Within HSE06 hybrid DFT, a neutral vacancy on the O sublattice (site 2 of 3) in Lu₂Ge₂O₇ (lutetium digermanate) in #12 (33-atom cell, from the pure elements) (remark: doubtful: it includes the strain energy of another functional's geometry) is found to have an E_f of 4.4 eV.
SrRuGe3 in P63/mmc was studied in optB88-vdW (remark: doubtful: the average over energy may be far from the value at the Fermi level itself, and can even change the other way), where its electronic density of states near the Fermi level (within about 0.4 eV) equals 0.400 states/eV per atom.